First-principles data

nickel (Ni) (No. 225), B-steps, running along a close-packed direction with triangular microfacets, on the (111) surface, unreconstructed, one layer high, from the vicinal (331) surface with terraces 5.0 Å wide
functional: RPBE on rescaled PBEsol geometries
remark: the same calculation in r2SCAN+rVV10 missed its lab check
step energy per repeat unit along the edge: 337 meV
step energy per unit length: 134.0 meV/Å

cobalt (Co) (No. 194), ledge along [0001] on the (10-10)-oriented surface, unreconstructed, terrace ending in a close pair of planes, one layer high, from the vicinal (6-1-50) surface with terraces 13.5 Å wide, lowest-energy edge termination in PBEsol, whose least coordinated atom is Co with 7 neighbours
functional: DFT-PBEsol
remark: the same calculation in r2SCAN+rVV10 missed its lab check
step energy per repeat unit along the edge: 630 meV
step energy per unit length: 159.1 meV/Å

cobalt disilicide (CoSi2), open [11-2] step on the (111) surface, fluorite structure, unreconstructed, terrace ending in a whole Si-Co-Si layer, one layer high, from the vicinal (597) surface with terraces 13.2 Å wide, lowest-energy edge termination in PBEsol at midway chemical potentials, whose least coordinated atom is Si with 5 neighbours, with 1 more Si atom per period than the crystal and its terraces would have
functional: LDA on rescaled PBEsol geometries
remark: the same calculation in r2SCAN+rVV10 missed its lab check
step energy per repeat unit at the midpoint of the pure-element chemical potential limits: 1409 meV
step formation energy β per unit length (chemical potentials halfway between the elemental limits): 217.5 meV/Å
ledge energy per edge period in equilibrium with a pure cobalt reservoir: 1870 meV
ledge energy per edge period in equilibrium with a pure silicon reservoir: 947 meV

tungsten (W) (No. 229), [01-1] step (for a miscut toward (111)) on the (211) surface, unreconstructed, one layer high, from the vicinal (322) surface with terraces 9.1 Å wide
functional: r2SCAN+rVV10 on rescaled PBEsol geometries
remark: this method missed its lab check; not converged with the slab's thickness or the k-mesh; run without spin, though a magnetic state lies lower; depends on the convention for the terraces' area, here their perpendicular projection
step energy per repeat unit along the edge: 459 meV
step energy per unit length: 102.4 meV/Å

platinum (Pt) (No. 225), ledge along [011] on the (100)-oriented surface, unreconstructed, one layer high, from the vicinal (3 -1 1) surface with terraces 4.2 Å wide
functional: r2SCAN+rVV10 on rescaled PBEsol geometries
remark: this method missed its lab check
step energy per repeat unit along the edge: 139 meV
step energy per unit length: 49.9 meV/Å

rhodium (Rh) (No. 225), ledge along [1-10] on the (110)-oriented surface, unreconstructed, one layer high, from the vicinal (3 3 -1) surface with terraces 5.7 Å wide
functional: DFT-PBEsol
remark: the same calculation in r2SCAN+rVV10 missed its lab check; not converged with the slab's thickness or the k-mesh
step energy per repeat unit along the edge: 6 meV
step energy per unit length: 2.2 meV/Å

nickel disilicide (NiSi2), open [11-2] step on the (111) surface, fluorite structure, unreconstructed, terrace ending in a whole Si-Ni-Si layer, one layer high, from the vicinal (375) surface with terraces 9.5 Å wide, second lowest-energy edge termination in PBEsol at midway chemical potentials, whose least coordinated atom is Si with 5 neighbours, stoichiometric
functional: DFT-PBEsol
remark: the same calculation in r2SCAN+rVV10 missed its lab check
step energy per repeat unit along the edge: 1200 meV
step energy per unit length: 181.7 meV/Å

titanium nitride (TiN) (No. 225), open ledge along [11-2] on the (111) surface terminated by the N layer, unreconstructed, one layer high, from the vicinal (243) surface with terraces 8.9 Å wide, lowest-energy edge termination in PBEsol at midway chemical potentials, whose least coordinated atom is N with 3 neighbours, with 1 fewer N atom per period than the crystal and its terraces would have
functional: DFT-PBEsol
remark: the same calculation in r2SCAN+rVV10 missed its lab check; the unreconstructed terrace may be unstable against steps
step energy per repeat unit at the midpoint of the pure-element chemical potential limits: -1738 meV
step formation energy β per unit length (chemical potentials halfway between the elemental limits): -336.9 meV/Å
ledge energy per edge period in equilibrium with a pure titanium reservoir: -3681 meV
ledge energy per edge period in equilibrium with a pure nitrogen reservoir: 206 meV